Simulation summary

HSE06+D3(BJ) gives monoclinic Sc₂SSeTe [P2₁/m] (remark: doubtful: it includes the strain energy of another functional's geometry) a formation energy of -1.8 eV per atom.